First-principles data

dielectric-dependent PBE0 run on 4H-SiC with an a-Ge0.7B0.3O1.13N0.48 overlayer (remark: a learned potential made the glass) finished: theoretical gate dielectric bandgap = 5.318 eV
HSE06+SOC run on In0.125Al0.875As0.625P0.375–In0.375Ga0.625As0.4375P0.5625 heterointerface, coherently strained to (001)-oriented AlAs finished: barrier height for electrons going from In0.125Al0.875As0.625P0.375 to In0.375Ga0.625As0.4375P0.5625 = -0.085 eV, barrier height for holes going from In0.125Al0.875As0.625P0.375 to In0.375Ga0.625As0.4375P0.5625 = -0.407 eV, theoretical band gap of In0.125Al0.875As0.625P0.375 = 1.963 eV, theoretical band gap of In0.375Ga0.625As0.4375P0.5625 = 1.471 eV
r²SCAN+rVV10 run on HfS2 monolayer in contact with PdTe2 finished: work per unit area to rigidly separate the interface = 0.258 J m-2, equilibrium interlayer distance deq = 3.38 Å, work function Φ of the contact = 4.788 eV, shift of the vacuum level caused by the 2D overlayer = 0.380 eV
HSE06 run on Pd(001)/GaAs(001) interface with Si on the Ga site, 1.56×10¹⁴ per cm² (remark: a lone dopant may differ; an idealized interface; the same calculation in r2SCAN failed its lab check on Si and Ge) finished: Schottky barrier height for electrons, φBn = 0.71 eV, hole barrier height = 0.64 eV
r²SCAN+rVV10 run on Pnma Co2Si(101) on P-3m1 CaMg2Bi2(10-11) finished: shortest nearest-neighbor distance across the interface = 2.40 Å, interfacial dipole = 1.70 eV
r²SCAN+rVV10 with HSE06 band edges run on HfS2 monolayer in contact with VTe2 (remark: this method failed a lab check: a barrier's change between two contacts, against spectra) finished: electron Schottky barrier = 0.274 eV, hole Schottky barrier = 1.779 eV
r2SCAN run on GaN with an a-Nd2Si2O7 overlayer (remark: a learned potential made the glass) finished: insulator mass density ρ = 4.816 g/cm^3, electronic contribution to the insulator's dielectric constant = 3.173
r²SCAN+rVV10 run on Ba2HfS4(001) deposited on FeSe2(010) finished: work of interfacial separation = 0.58 J m-2, shortest nearest-neighbor distance across the interface = 3.17 Å, interfacial dipole = -1.17 eV
r²SCAN+rVV10 run on YP(100) deposited on BaAgP(10-10) finished: shortest nearest-neighbor distance across the interface = 2.38 Å, interfacial dipole = 0.33 eV
r²SCAN+rVV10 run on VB(010) deposited on AgGaSe2(101) (remark: this method failed a lab check: work of separation) finished: work of interfacial separation = 2.47 J m-2
HSE06+SOC run on Hg0.0625Zn0.9375Se0.0625Te0.9375–CdSe heterointerface, coherently strained to (110)-oriented InP finished: barrier height for electrons going from Hg0.0625Zn0.9375Se0.0625Te0.9375 to CdSe = -1.261 eV, barrier height for holes going from Hg0.0625Zn0.9375Se0.0625Te0.9375 to CdSe = 0.838 eV, theoretical band gap of Hg0.0625Zn0.9375Se0.0625Te0.9375 = 1.719 eV, theoretical band gap of CdSe = 1.296 eV
r²SCAN+rVV10 run on PdSi(101) deposited on Ga2Te5(100) (remark: this method failed a lab check: work of separation) finished: work of interfacial separation = 0.96 J m-2